Calculated properties

According to PET-OMat-S (machine-learned potential), ordered Al1.5In0.5GaTe2S2 (Pm) (remark: doubtful: the cell and its end members may not have kept one structure) has an energy of mixing from In2GaTe2S2 and Al2GaTe2S2 in the Pm structure of -0.520 meV/atom.